Computed values

Q: What does r²SCAN+rVV10 give for Na2ZrSb2Se6 (C2/m, No. 12)?
A: The a-axis electron effective mass is 0.49 m_e, the effective mass of electrons along the crystallographic b axis is 1.1 m_e and the m_e* (⊥ ab) is 12 m_e.

Q: What does r2SCAN meta-GGA give for Pd5ZnAl2 (I4/mmm, No. 139)?
A: The σ_abs/V for a small spherical nanoparticle in water at λ = 400–700 nm is 24 μm²/μm³ and the σ_abs/V for a small spherical nanoparticle in water at λ = 700–1350 nm is 5.1 μm²/μm³.

Task: estimate the r²SCAN+rVV10 shifted to the HSE06 gap result for LaAg3Cl6 (R-3, No. 148).
Answer: long-wavelength index of refraction 1.89, ion-clamped dielectric constant 3.56, real refractive index (589 nm) 1.93, birefringence in the long-wavelength limit 0.028, birefringence value (Δn) at λ = 589 nm 0.031 and Abbe coefficient 31

Task: estimate the r2SCAN meta-GGA result for MgRu2Sb2 (I4/mmm, No. 139) (remark: elastically unstable).
Answer: elastic stiffness constant C11 128 GPa, elastic stiffness constant C12 124 GPa, elastic stiffness constant C13 78.8 GPa, elastic stiffness constant C33 174 GPa, elastic stiffness constant C44 -6.8 GPa and elastic stiffness constant C66 52.9 GPa

Task: estimate the HSE06 hybrid DFT result for Rb2AgRuBr6 (C2/m, No. 12).
Answer: computed energy band gap 1.83 eV

Q: What does r²SCAN+rVV10 give for Zn(IO3)2·2H2O (P-1, No. 2)?
A: The elastic stiffness constant C45 is -2.6 GPa, the elastic stiffness constant C46 is -3.8 GPa and the elastic stiffness constant C56 is -4.7 GPa.

Task: estimate the r²SCAN+U result for Ca2VWO6 (I4/m, No. 87).
Answer: V_zz(Ca) -4.14 ×10²¹ V/m², Ca quadrupolar asymmetry parameter η_Q 0.02, abs(C_Q) for Ca 4.08 MHz, highest pure quadrupole resonance frequency of calcium 0.874 MHz, V_zz(V) -6.94 ×10²¹ V/m² and V quadrupolar asymmetry parameter η_Q 0.08

Q: What does r2SCAN meta-GGA give for Ce2GdRu2 (C2/c, No. 15)?
A: The cell volume per atom is 23.1 Å³/atom.